DFT (r2SCAN) gives Ca3Si9B36C (space group R3m) an elastic stiffness C11 of 406 GPa, an elastic stiffness C12 of 61.4 GPa, an elastic stiffness C13 of 51.7 GPa, an elastic stiffness C33 of 373 GPa, an elastic stiffness C44 of 137 GPa and an elastic stiffness C14 of -17.7 GPa. r2SCAN+rVV10 gives Si(SO4)2 (space group C2/m, no. 12) (at T = 300 K) a median speed of the phonons responsible for heat conduction along the hardest heat-flow direction of 1.4 km s⁻¹ and a κ-weighted median phonon lifetime for transport along the least conductive direction of 4.8 ps. DFT (r2SCAN) predicts that SrZn(SO4)2 (space group R-3, no. 148) has a high-frequency relative permittivity of 2.83, an ε0 − ε∞ of 6.66, a refractive index of 1.68, a birefringence Δn of 0.019, a reflectance R (hν < Eg) of 0.065 and an electronic polarizability of 12.7 Å³ per formula unit. DFT (r2SCAN) gives TiCuSn (space group P63mc, no. 186) an elastic compliance sum S11 + S12 at 0 K of 4.82 1/TPa, a compliance coefficient S13 (0 K) of -3.34 1/TPa and a compliance coefficient S33 (0 K) of 15.2 1/TPa.